{"compound": "Al3 Gd2 Ru1", "space_group": "P63/mmc", "method": "DFT-r2SCAN", "mean Bader basin volume V_Bader of Gd [Å3]": 18.5, "mean Bader basin volume V_Bader of Ru [Å3]": 30.5, "mean Bader basin volume V_Bader of Al [Å3]": 16.5}
{"compound": "As1 Ba1 Co2 Ge1", "space_group": "I4mm", "method": "DFT-r2SCAN", "incompressibility [GPa]": 64}
{"compound": "B1 Ru2 Sr1 Zn2", "space_group": "P4/mmm", "method": "DFT-r2SCAN", "(ρλ)_max (worst transport axis) [×10⁻¹⁶ Ω m²]": 18.6, "spin polarization of the current [%]": -11}
{"compound": "Hf1 Ir1 Rh1 Y1", "space_group": "F-43m", "method": "DFT-r2SCAN", "interband contribution to ε_2 at 0.5 eV": 64, "interband contribution to ε_2 at 0.75 eV": 34, "interband contribution to ε_2 at 1 eV": 27, "interband contribution to ε_2 at 1.25 eV": 17, "interband contribution to ε_2 at 1.5 eV": 16, "interband contribution to ε_2 at 2 eV": 9.4}
{"compound": "CsHg2InI4", "space_group": "P1", "method": "r2SCAN+rVV10", "V/N [Å³ per atom]": 42.9}
{"compound": "Ba3 H12 Rh2", "space_group": "P-3m1", "method": "DFT-r2SCAN", "theoretical E_gap [eV]": 3.27}
{"compound": "HfPdAl", "space_group": "P-62c", "method": "DFT-r2SCAN", "ω_p [eV]": 2.03, "rms electron group velocity at E_F [×10⁵ m/s]": 2.54, "figure of merit ρ_0λ [×10⁻¹⁶ Ω m²]": 33.7, "smallest principal plasma frequency [eV]": 1.22, "largest principal plasma frequency [eV]": 3.07, "resistivity × MFP along the best axis [×10⁻¹⁶ Ω m²]": 16.4}
{"compound": "NaGdCu2F8", "space_group": "I422", "method": "r2SCAN+U", "ΔE_f [eV atom⁻¹]": -2.93}
{"compound": "Cs1 I6 Sc1 Sn1", "space_group": "P312", "method": "DFT-HSE06", "theoretical E_gap [eV]": 2.99}
{"compound": "Co1 Cr1 Ga2 Ir2 Ti2", "space_group": "P-4m2", "method": "DFT-r2SCAN", "interband contribution to ε_2 at 0.5 eV": 18, "interband contribution to ε_2 at 0.75 eV": 19, "interband contribution to ε_2 at 1 eV": 21, "interband contribution to ε_2 at 1.25 eV": 18, "interband contribution to ε_2 at 1.5 eV": 18, "interband contribution to ε_2 at 2 eV": 19}
{"compound": "10H-ZnS", "space_group": "P63mc", "method": "DFT-HSE06", "theoretical lowest direct bandgap [eV]": 3.39, "theoretical fundamental gap including spin–orbit effects [eV]": 3.37, "lab value": "ZnS (phase not stated): band gap 3.7 eV (298 K); ZnS (β, F-43m): band gap 3.6 eV (0 K)"}
{"compound": "Sr2GdCu2RuO8", "space_group": "P4/mmm", "method": "DFT-r2SCAN", "ΔE_f [eV atom⁻¹]": -2.12}
{"compound": "Cu2AgIn", "space_group": "Imm2", "method": "DFT-r2SCAN", "d_NN(Cu–Cu) [angstrom]": 2.52, "d_NN(Cu–In) [angstrom]": 2.73, "d_NN(Cu–Ag) [angstrom]": 2.74}
{"compound": "Mg1 O5 Zn4", "space_group": "P3m1", "method": "DFT-HSE06", "theoretical E_gap [eV]": 2.73, "lab value": "Zn0.8Mg0.2O (alloy, wurtzite, P63mc): optical gap 3.75 eV (film, 300 K, nominal composition, Mg fraction 0.1725 by EDX, Tauc plot of absorption)"}
{"compound": "Y2NiSn6", "space_group": "Cmmm", "method": "DFT-r2SCAN", "C_abs/V of a small sphere in water (400–700 nm) [μm²/μm³]": 13, "C_abs/V of a small sphere in water (700–1350 nm) [μm²/μm³]": 4.3}
{"compound": "K2 Ni1 O10 P2 W1", "space_group": "P41212", "method": "DFT-HSE06", "theoretical E_gap [eV]": 4.37}
{"compound": "Ti3Ir2Zn", "space_group": "P4/mmm", "method": "DFT-r2SCAN", "Ti 3d orbital occupancy per atom": 3.0, "occupied Ti 3d band centre relative to E_F [eV]": -2.65, "Ir 5d orbital occupancy per atom": 8.0, "occupied Ir 5d band centre relative to E_F [eV]": -3.88, "Zn 3d orbital occupancy per atom": 9.9, "occupied Zn 3d band centre relative to E_F [eV]": -7.61}
{"compound": "Cd3 Na2 O4", "space_group": "C2/m", "method": "r2SCAN shifted to the HSE06 gap", "long-wavelength index of refraction": 2.07, "optical dielectric constant": 4.28, "refractive index at a wavelength of 589 nm": 2.28, "Δn (long-wavelength limit)": 0.144, "birefringence at 589 nm": 0.138, "threshold energy for direct absorption of 1 per micrometer [eV]": 2.16}
{"compound": "Cr1 O8 Pt3", "space_group": "P63mc", "method": "DFT-r2SCAN", "mean Bader basin volume V_Bader of Pt [Å3]": 12.7, "mean Bader basin volume V_Bader of Cr [Å3]": 7.6, "mean Bader basin volume V_Bader of O [Å3]": 11.6}
{"compound": "C1 Ir1 La1 N1", "space_group": "P4/nmm", "method": "DFT-r2SCAN", "CIE L*": 64, "CIELAB a* (+ red, − green)": -1, "CIELAB b*": -10, "C*": 10}
{"compound": "Ag3 Ga7 Zn1", "space_group": "C2/m", "method": "DFT-r2SCAN", "partial DOS of Ag 4d states at E_F per eV and Ag atom": 0.062, "partial DOS of Zn 3d states at E_F per eV and Zn atom": 0.016, "partial DOS of Ga 4s states at E_F per eV and Ga atom": 0.089, "partial DOS of Ga 4p states at E_F per eV and Ga atom": 0.32}
{"compound": "Cs1 Cu5 Se3", "space_group": "Pmma", "method": "DFT-r2SCAN", "C44 [GPa]": 5.7, "C55 [GPa]": 11.4, "C66 [GPa]": 11.9}
{"compound": "C12H9ClN4O6", "space_group": "P21", "method": "r2SCAN+rVV10", "V/N [Å³ per atom]": 10.1}
{"compound": "NiPtCu2", "space_group": "C2/m", "method": "DFT-r2SCAN", "partial DOS of Ni 3d states at E_F per eV and Ni atom": 0.85, "partial DOS of Pt 5d states at E_F per eV and Pt atom": 0.46, "partial DOS of Cu 3d states at E_F per eV and Cu atom": 0.11}